Calculated properties

ωB97X-D3(BJ) predicts that gaseous FeCp(NH2)⁻ (quartet, anion of: amido(cyclopentadienyl)iron) has a shortest Fe–C bond length (central atom to ligand) of 2.263 angstrom, a max. central atom-ligand distance d(Fe-C) of 2.516 angstrom, a Fe-N internuclear distance of 1.930 angstrom and a Cnt–Fe–N angle (Cnt = cyclopentadienyl centroid) of 177 °. ωB97X-D3(BJ) predicts that gaseous FeCp(OH) (name: (cyclopentadienyl)(hydroxo)iron) has a shortest Fe–C bond length (central atom to ligand) of 2.233 angstrom, a max. central atom-ligand distance d(Fe-C) of 2.328 angstrom, a Fe-O internuclear distance of 1.804 angstrom and a Cnt–Fe–O angle (Cnt = cyclopentadienyl centroid) of 174 °. ωB97X-D3(BJ) predicts that gaseous FeCp(SiH3)(CO)⁻ (doublet, anion of: carbonyl(cyclopentadienyl)(silyl)iron) has a shortest Fe–C bond length (central atom to ligand) of 1.715 angstrom, a max. central atom-ligand distance d(Fe-C) of 2.205 angstrom, a Fe-Si internuclear distance of 2.273 angstrom, a C–Fe–Cp(centroid) angle of 139 °, a C–Fe–Si angle of 88 ° and a Cnt–Fe–Si angle (Cnt = cyclopentadienyl centroid) of 129 °. PBE0-D3(BJ) predicts that gaseous Fe(EtCp)2 has a shortest Fe–C bond distance between the central atom and a ligand of 2.033 angstrom, a longest Fe-C bond length, centre to ligand of 2.047 angstrom, an IAO atomic charge at the Fe centre of 0.78 e and a q_Bader(Fe), central atom of 0.78 e. ωB97X-D3(BJ) predicts that gaseous Fe(CO)4 (name: tetracarbonyliron) (remark: a ground state's spin is unsure) has a shortest Fe–C bond length (central atom to ligand) of 1.842 angstrom, a max. central atom-ligand distance d(Fe-C) of 1.872 angstrom, a narrowest C–Fe–C angle of 97 ° and a maximum C-Fe-C angle of 149 °. PBE0-D3(BJ) gives gaseous Fe(CO)4(SMe2) a shortest Fe–C bond distance between the central atom and a ligand of 1.760 angstrom, a longest Fe-C bond length, centre to ligand of 1.774 angstrom, a r(Fe-S) between the central atom and the ligand of 2.276 angstrom, an IAO atomic charge at the Fe centre of 0.47 e and a q_Bader(Fe), central atom of 0.70 e. ωB97X-D3(BJ) predicts that gaseous FeCp2⁻ (quartet, anion of: bis(cyclopentadienyl)iron) (remark: the ion is at best metastable) has a shortest Fe–C bond length (central atom to ligand) of 2.198 angstrom, a max. central atom-ligand distance d(Fe-C) of 2.535 angstrom and an angle at Fe between the Cp ring centers of 180 °. ωB97X-D3(BJ) gives gaseous FeCp(OH)⁺ (quartet, cation of: (cyclopentadienyl)(hydroxo)iron) (remark: a ground state's spin is unsure) a shortest Fe–C bond length (central atom to ligand) of 2.177 angstrom, a max. central atom-ligand distance d(Fe-C) of 2.291 angstrom, a Fe-O internuclear distance of 1.715 angstrom and a Cnt–Fe–O angle (Cnt = cyclopentadienyl centroid) of 169 °. ωB97X-D3(BJ) gives gaseous Fe(C2H4)(CO)4⁻ (doublet, in loosely held pieces, anion of: tetracarbonyl(ethylene)iron) a minimum Fe-C distance of 1.774 angstrom. PBE0-D3(BJ) gives gaseous Fe(C2H4)(CO)4 a shortest Fe–C bond distance between the central atom and a ligand of 1.773 angstrom, a longest Fe-C bond length, centre to ligand of 2.091 angstrom, an IAO atomic charge at the Fe centre of 0.57 e and a q_Bader(Fe), central atom of 0.74 e. PBE0-D3(BJ) gives gaseous Fe(C4H6)(CO)3 (C4H6: butadiene) a shortest Fe–C bond distance between the central atom and a ligand of 1.758 angstrom, a longest Fe-C bond length, centre to ligand of 2.081 angstrom, an IAO atomic charge at the Fe centre of 0.64 e and a q_Bader(Fe), central atom of 0.77 e. ωB97X-D3(BJ) gives gaseous FeCp(OH)⁻ (quartet, anion of: (cyclopentadienyl)(hydroxo)iron) a shortest Fe–C bond length (central atom to ligand) of 2.278 angstrom, a max. central atom-ligand distance d(Fe-C) of 2.523 angstrom, a Fe-O internuclear distance of 1.880 angstrom and a Cnt–Fe–O angle (Cnt = cyclopentadienyl centroid) of 171 °. ωB97X-D3(BJ) gives gaseous Fe(C2Me2)(CO)3⁻ (doublet, anion of: (2-butyne)tricarbonyliron) a shortest Fe–C bond length (central atom to ligand) of 1.774 angstrom, a max. central atom-ligand distance d(Fe-C) of 1.942 angstrom, a narrowest C–Fe–C angle of 100 °, a maximum C-Fe-C angle of 107 °, a smallest C-Fe-C2Me2 angle of 110 degrees and a largest C-Fe-C2Me2 angle of 118 degrees. ωB97X-D3(BJ) gives gaseous FeCpCl⁻ (quartet, anion of: chloro(cyclopentadienyl)iron) a shortest Fe–C bond length (central atom to ligand) of 2.220 angstrom, a max. central atom-ligand distance d(Fe-C) of 2.394 angstrom, a Fe-Cl internuclear distance of 2.229 angstrom and a Cl–Fe–Cp(centroid) angle of 175 °. ωB97X-D3(BJ) predicts that gaseous FeCp(CO) (name: carbonyl(cyclopentadienyl)iron) has a shortest Fe–C bond length (central atom to ligand) of 1.825 angstrom, a max. central atom-ligand distance d(Fe-C) of 2.318 angstrom and a C–Fe–Cp(centroid) angle of 138 °. ωB97X-D3(BJ) predicts that gaseous FeCpCl(CO)2⁺ (doublet, cation of: dicarbonylchloro(cyclopentadienyl)iron) has a shortest Fe–C bond length (central atom to ligand) of 1.894 angstrom, a max. central atom-ligand distance d(Fe-C) of 2.116 angstrom, a Fe-Cl internuclear distance of 2.141 angstrom, an angle between two Fe–C bonds of 90 °, a C–Fe–Cl angle of 91 ° and a smallest angle at Fe between C and a Cp ring centroid of 124 °. ωB97X-D3(BJ) gives gaseous FeCp(SiH3)(CO)⁺ (doublet, rearranged, cation of: carbonyl(cyclopentadienyl)(silyl)iron) (remark: a ground state's spin is unsure) a minimum Fe-C distance of 1.832 angstrom and a Fe-Si internuclear distance of 2.143 angstrom. ωB97X-D3(BJ) gives gaseous Fe(CO)4(SMe2)⁻ (doublet, in loosely held pieces, anion of: tetracarbonyl(dimethyl sulfide)iron) a minimum Fe-C distance of 1.770 angstrom and a Fe-S internuclear distance of 5.311 angstrom.